We ran DD-r²SCAN on strontium replacing hafnium complexed with tantalum replacing hafnium (SrHf–TaHf) in monoclinic hafnia (in its lowest form at each charge) (remark: not checked against measurements) and found that its ε(−2/−1) − Ev is 5.45 eV, its dε(-1/-2)/dP, referenced to the VBM is 20 meV/GPa and its rate of change with pressure of EC − ET for the (-1/-2) level is -12 meV/GPa.